MACE-MPA-0 (machine-learned potential) predicts that Ca3AgMg2 (No. 123) has a bulk modulus B0 of 26 GPa.
DFT (PBEsol) predicts that Pd2PtAu (P4/mmm) has a bulk modulus B0 of 215 GPa.
PET-OMAD-S (machine-learned potential) gives BAl3P3As (Pmm2) a bulk modulus B0 of 92 GPa.
MACE-MPA-0 (machine-learned potential) predicts that ZrAgGa2 (No. 123) has a bulk modulus B0 of 99 GPa.
PET-OMat-S (machine-learned potential) predicts that ScHfN2 (P63/mmc) has a bulk modulus B0 of 212 GPa.
SevenNet-0 (machine-learned potential) gives YSc2In3Te6 (C2/m) a bulk modulus B0 of 29 GPa.
DFT (PBEsol) predicts that CuPdAg4 (Pmmm) has a bulk modulus B0 of 138 GPa.
DFT (PBEsol) gives Li3PSe4 (I-42m) a bulk modulus B0 of 29 GPa.